Calculated properties

Calculations on WPt3 (I4/mmm) with DFT (PBE) yield a unit cell dimension a of 3.919 Å and a cell parameter along the c axis of 8.078 Å.
With DFT (PBE), we obtain for a Hg atom occupying an Ag lattice site (Hg$_{Ag}$) in rhombohedral AgCu$_3$O$_2$ (No. 166) (1 in 4) (remark: doubtful) a unit cell dimension a of 5.720 Å and a cell parameter along the c axis of 9.622 Å.